Calculations on polar o-Hf₀.₅Zr₀.₅O₂ with 6.25% of the cations replaced by Mg and 3.12% of the O sites left vacant as compensation ((111) film at -2% biaxial strain, one quasi-random Hf15Zr15Mg2O62 cell, uniform polarization reversal with oxygen crossing the cation planes, through Pbcm) with r²SCAN+rVV10 (remark: not checked against measurements) yield a switching barrier of 142.8 meV per formula unit, an energy of the reversed state relative to the start, with the dopants left in place of 9.9 meV per formula unit, a spontaneous polarization (half the charge switched along c) of 69.5 μC/cm² and a spontaneous polarization (normal to the film) of 41.5 μC/cm².